DFT results

## amorphous InGaZnO4, O atom (bonded to 1 In, 1 Ga and 1 Zn; 3.10 Å from the defect) at an O vacancy (charge +2; the missing O was bonded to 2 In and 1 Zn; nearest metals In at 1.9 Å, In at 2.3 Å, Zn at 2.4 Å, Ga at 3.4 Å and Ga at 3.5 Å)
r2SCAN results
remark: such values missed their lab check; a learned potential made the glass; includes a lasting rearrangement of the glass
electric quadrupole coupling constant C_Q of the O-17 nucleus: 5.44 MHz
quadrupole asymmetry parameter η: 0.16